First-principles data

We ran OFR2 on CoNi2InSb in P-6m2 (+1.5% uniaxial strain along [1-100], other dimensions held) and found that its electronic DOS in a window of about ±0.2 eV centered on the Fermi energy is 0.897 states/eV per atom.
We ran EAM (force field) on FePd3Ni12 in P4/mmm and found that its softest optical mode frequency at q = 0 (negative if unstable) is 71.53 cm-1.
We ran HSE06 hybrid DFT on Li2NbVS4 in P-6m2 and found that its calculated band gap is 0.58 eV.
We ran r²SCAN+D3(BJ) on Sn2ZrS4Se2 in C2/m (remark: doubtful) and found that its effective mass of electrons is 0.98 m₀.
We ran vdW-DF2 on ordered HgSe0.125Te0.875 in Fmm2 (remark: doubtful: it includes the strain energy of another functional's geometry) and found that its heat of formation is 0.11 eV/atom.
When MnCoZn2 in I4/mmm is calculated with r2SCAN meta-GGA, the calculated band gap is 0.00 eV.
When Ag2CdGeSSe3 in P1 is calculated with GGA-PBEsol, the heat of formation is -0.27 eV/atom.
When LaF2I in R-3m (+3% biaxial strain in the (0001) plane) is calculated with HSE06+D3, the calculated Eg^dir is 5.007 eV.
We ran r2SCAN meta-GGA on Nb2C in P-3m1 (shear strain of +2.4% between the [1-100] and [11-20] directions) and found that its electronic DOS in a window of about ±0.2 eV centered on the Fermi energy is 0.331 states/eV per atom, its average Fermi velocity is 3.328 10⁵ m/s, its strain energy Es is 3.548 meV per atom and its shear stress σs is 3.303 GPa.
We ran HSE06 hybrid DFT on MnPtPdCu in F-43m (remark: not the ground state) and found that its net magnetic moment μ is 1.19 μB/atom.
When CuAl2-type FeGe2 (under uniaxial strain of -0.75% in the [001] direction) is calculated with r2SCAN meta-GGA, the reflectance at 589 nm is 54.00 %, the RI at 589 nm is 3.888, the Im(ñ) at 589 nm is 3.149, the RI at 193 nm is 1.306 and the Im(ñ) at 193 nm is 3.026.
We ran SevenNet-0 (machine-learned potential) on Co5AlCu in I4mm (remark: without LO-TO splitting) and found that its ω_max(Γ) is 365 cm-1.
When Cd7In3O2 in Cmmm is calculated with mBEEF, the calculated band gap is 0.00 eV.
When VAu3 in I4/mmm is calculated with GGA-PBEsol (remark: not the ground state), the heat of formation is 0.03 eV/atom.
We ran WC on ordered RbTe0.75Se0.25 in Pm (+3% isotropic strain within the (001) plane) and found that its calculated band gap is 0.89 eV.
When LaMnTiSn2 in I-4m2 is calculated with MACE-MPA-0 (machine-learned potential), the heat of formation is -0.39 eV/atom.
When Cr2Cu2SbS6 in C2/m (parallel spin alignment) is calculated with GGA-PBEsol, the lattice parameter a is 6.257 Å, the unit-cell parameter b is 10.76 Å, the unit-cell parameter c is 7.076 Å, the density is 3.974 g/cm3 and the avg. NN distance rNN is 2.232 Å.
When YZrNO2 in I212121 is calculated with GGA-PBEsol (remark: without LO-TO splitting), the ω_max(Γ) is 821 cm-1.
We ran GGA-PBEsol on LiBa2CuO4 in P4/mmm (using the LiSr2CuO4 cell parameters) and found that its avg. NN distance rNN is 2.062 Å and its average distance from the Ba site to its 8 nearest neighbors is 2.591 Å.
When NbMoPtAl5 in Pmm2 is calculated with PBEsol+DMFT, the maximum long-time d-shell magnetic moment in the paramagnetic phase is 0.106 μB, the largest instantaneous d-shell magnetic moment is 1.736 μB and the mass enhancement factor is 1.085.
We ran PBE+U on Sr3Ir2CrO9 in Cmcm and found that its calculated band gap on the k-point mesh, which may exceed the true gap (0 if below 0.1 eV) is 0.00 eV.
We ran GGA-PBEsol on RaO in P63mc and found that its mean atomic volume is 27.6 Å3/atom.
We ran r²SCAN+SOC on KYbBr3 in Pm-3m and found that its heat of formation is -2.32 eV/atom.
When PNO in Cc is calculated with GLLB-SC, the effective mass of electrons is 1.25 m₀.
We ran SevenNet-l3i5 (machine-learned potential) on Zr2V2C3N in R-3m and found that its softest optical mode frequency at q = 0 (negative if unstable) is 97.78 cm-1.
When ordered HfS0.5Se1.25Te0.25 in P3m1 is calculated with rev-vdW-DF2, the electronic DOS in a window of about ±0.4 eV centered on the Fermi energy is 0.187 states/eV per atom.
We ran GGA-PBEsol on RhPb2 in Fm-3m and found that its B0 is 88 GPa.
We ran DD-RSH-CAM on 21H-SiC and found that its calculated Eg^dir is 4.001 eV. In the lab, SiC (cubic, F-43m) shows a smallest direct gap of 6.0 eV (300 K).
When Sc2OsCu in P4/mmm is calculated with GGA-PBEsol, the electronic DOS in a window of about ±0.2 eV centered on the Fermi energy is 0.591 states/eV per atom, the average Fermi velocity is 4.488 10⁵ m/s, the VRH shear modulus G is 58.15 GPa, the Young's modulus E in the Hill approximation is 151.1 GPa, the elastic stiffness constant C11 is 223.3 GPa and the elastic stiffness constant C12 is 87.27 GPa.
We ran GGA-PBEsol on BeCd5Te6 in P3m1 and found that its mean atomic volume is 31.9 Å3/atom.
We ran GGA-PBEsol on ordered Cs0.5Rb1.5PbSb2 in Amm2 and found that its mean atomic volume is 41.7 Å3/atom.
When Zr5MoSi4 in P4/m is calculated with PET-OMAD-S (machine-learned potential) (remark: without LO-TO splitting), the ω_max(Γ) is 410 cm-1.